Computed values

crystal  system  theory  remark  ΔE of dissociation at 0 K [eV]
gas-phase dissociation GeH2(PMe3)⁺ → GeH(PMe3) + H⁺  -  ωB97M-V//ωB97X-D3(BJ)  not checked against measurements  9.58
gas-phase dissociation SnMeI2⁻ → SnI2 + CH3⁻  -  ωB97M-V//ωB97X-D3(BJ)  not checked against measurements  4.33
gas-phase dissociation ZrPhCl3⁻ → ZrCl3 + Ph⁻  -  ωB97M-V//ωB97X-D3(BJ)  not checked against measurements  3.77
the gas-phase dissociation SnF2(OH)2⁻ → SnF2(OH)⁻ + OH  -  ωB97M-V//ωB97X-D3(BJ)  not checked against measurements  1.66
gas-phase dissociation HfCl3(NEtMe)⁻ → HfCl3 + NEtMe⁻  -  ωB97M-V//ωB97X-D3(BJ)  not checked against measurements  4.25
gas-phase dissociation Si(OtBu)3⁻ → Si(OtBu)2 + OtBu⁻  -  ωB97M-V//ωB97X-D3(BJ)  not checked against measurements  2.46
reaction CS⁺(g) → C⁺(g) + S(g)  -  ωB97M-V//ωB97X-D3(BJ)  not checked against measurements  7.19
gas-phase dissociation isoprene⁺ → CH3C(CH2)CCH2⁺ + H  parent molecule: 2-methyl-1,3-butadiene  ωB97M-V//ωB97X-D3(BJ)  not checked against measurements  2.88
gas-phase dissociation BCl(NEt2)⁺ → BCl + NEt2⁺ (rearranged)  -  ωB97M-V//ωB97X-D3(BJ)  not checked against measurements  2.64
gas-phase dissociation AgMe⁺ → Ag + CH3⁺  -  ωB97M-V//ωB97X-D3(BJ)  not checked against measurements  3.49
gas-phase dissociation PMe2(SMe)⁻ → PMe(SMe)⁻ + CH3  -  ωB97M-V//ωB97X-D3(BJ)  not checked against measurements; the ion is at best metastable  1.31
unimolecular decomposition MoHF$_{2}$⁻ → F⁻ + MoHF in vacuum  -  ωB97M-V//ωB97X-D3(BJ)  not checked against measurements  3.36